Computed values

Ru(0001)-(2×2) with 0.25 ML of O in hcp sites, C atom (bonded to 2 H, C and S) of intact adsorbed EtSH, coverage 0.99 per nm² by r2SCAN ΔSCF on r2SCAN+rVV10 geometries (remark: its lab check passed, but had no case like this) => core-level C 1s binding energy (from the Fermi level, calibrated to one measured line) 284.90 eV
surface reaction Al(CH3)3F(ads) + RhF5(ads) → Al(CH3)2F(ads) + Rh(CH3)F5(ads) on Rh(111) by optB88-vdW//rev-vdW-DF2 (remark: this method puts whole depositions too far uphill; a bond is so stretched that an adsorbate may be little more than its pieces; a pose with a barely broken bond is lower) => reaction energy (each species adsorbed separately) -0.79 eV
gaseous Ni(CO)3⁺, doublet, cation of: tricarbonylnickel by ωB97X-D3(BJ) => Hirshfeld charge on the Ni atom 0.28 e, least positive Hirshfeld charge on one carbonyl ligand 0.22 e, most positive Hirshfeld charge on one carbonyl ligand 0.25 e, Hirshfeld spin population on the Ni atom 0.91, Hirshfeld spin population on each carbonyl ligand 0.03
gaseous NS, name: nitrogen monosulfide by PBE0-D3(BJ)//ωB97X-D3(BJ) (remark: this method's mean absolute error is over its lab check's limit) => adiabatic electron affinity 1.40 eV
W5Si3 (pentatungsten trisilicide) (I4/mcm), Si_i center by RPBE (remark: the same calculation in r2SCAN missed its lab check on diffusion in compounds) => migration barrier (in the basal plane) 1.20 eV, activation energy of diffusion, formation plus migration (in the basal plane, stoichiometric crystal at 300 °C) 6.28 eV, migration barrier (along c) 0.10 eV, activation energy of diffusion, formation plus migration (along c, stoichiometric crystal at 300 °C) 5.18 eV
wurtzite ZnO with Mg on 66.7% of the cation sites, (0001) film at +2% biaxial strain, one quasi-random Mg32Zn16O48 cell by PBEsol (remark: not checked against measurements) => longitudinal sound speed along c at open circuit 6.51 km/s
SiC (carborundum) (F-43m), in tension along [100], other stresses relaxed by r2SCAN => distance between the Si-C neighbours that the load stretches most (at 0% tensile strain) 1.886 Å, distance between the Si-C neighbours that the load stretches most (at 1% tensile strain) 1.889 Å, distance between the Si-C neighbours that the load stretches most (at 2.5% tensile strain) 1.895 Å, distance between the Si-C neighbours that the load stretches most (at 5% tensile strain) 1.905 Å, distance between the Si-C neighbours that the load stretches most (at 7.5% tensile strain) 1.916 Å, distance between the Si-C neighbours that the load stretches most (at 10% tensile strain) 1.929 Å
diamond cubic elemental silicon (Fd-3m), H_i–Pd_Si pair, charge 0, spin 1/2, about C1 symmetry, nucleus: Si with 1 H at 1.70 Å, 3 Si at 2.32 to 2.37 Å and 1 Pd at 2.44 Å, 4.04 Å from the atom with the most spin by PBEsol on HSE06 geometries => net spin on the atom (in its Voronoi cell) 0.074 electrons
BaZrO3 with the perovskite structure, (111) film at 0% biaxial strain, space group C2/m, pseudocubic axes a ≤ b ≤ c, single domain at 0 K and fixed strain by r2SCAN+rVV10 with PBEsol's Born charges and ε∞ (remark: not checked against measurements; its symmetry isn't settled) => lowest principal static permittivity 47.8, middle principal static permittivity 49.1, highest principal static permittivity 49.2
α-cristobalite SiO2(101) surface with 4.9 single silanol groups per nm², band of the Si-H stretch of SiH3 bonded to O (2 modes per cell) at the reacting site after the step Hf-O-H* + SiH3(NiPr2) → Hf-O-SiH3* + HNiPr2 (earlier: HfCl4 binds at O-H and loses Cl as HCl, then H2O replaces the grafted group's Cl with OH, releasing HCl (three times)), 1.6 nm² cell by r2SCAN+rVV10 (remark: such values missed their lab check in r2SCAN+rVV10; the product may have lower forms) => harmonic wavenumber (intensity-weighted mean) 2221 cm-1, anharmonic wavenumber (Morse estimate) 2146 cm-1, harmonic wavenumber with D in place of H 1594 cm-1
gas-phase ion-pair formation e⁻ + CuMe2 → CuMe⁺ + CH3⁻ + e⁻ by PBE0-D3(BJ)//ωB97X-D3(BJ) (remark: not checked against measurements) => thermochemical threshold energy at 0 K 9.90 eV
the reaction Ni(CO)4* → Ni(CO)3* + CO* on Al/Ni-terminated NiAl(110) by r2SCAN+rVV10//rev-vdW-DF2 (remark: this method puts whole depositions too far uphill) => reaction energy (each species adsorbed separately) -1.77 eV